Nb$_{6}$InBi (Pm-3, #200) by PBEsol+DMFT -> largest lasting moment of a d shell in the paramagnet 0.158 μB, largest instantaneous moment of a d shell 1.745 μB, mass enhancement of the quasiparticles 1.132
Mg$_{2}$Sc$_{2}$Au$_{4}$B (I4/mmm, #139) by r²SCAN -> density of states within about 0.2 eV of the Fermi level 0.520 states/eV per atom